TaC electrode on a bilayer dielectric of 2.1-nm-thick HfO2 and 0.5-nm-thick SiO2 with 3 nitrogen atom(s) in the oxygen plane and 3 ruthenium atom(s) in the contact plane by LDA → threshold gate voltage 0.343 V, base-10 logarithm of the gate leakage current density -4.28 A/cm², effective work function 4.54 eV, ideal work of separation 6.52 J/m²
WC electrode on a bilayer dielectric of 2.2-nm-thick HfO2 and 0.4-nm-thick SiO2 with 1 nitrogen atom(s) in the oxygen plane and 3 platinum atom(s) in the contact plane by LDA → threshold gate voltage 0.631 V, base-10 logarithm of the gate leakage current density -5.93 A/cm², 2D carrier density in the channel 1.33 10¹²/cm², effective work function 4.83 eV, ideal work of separation 4.27 J/m²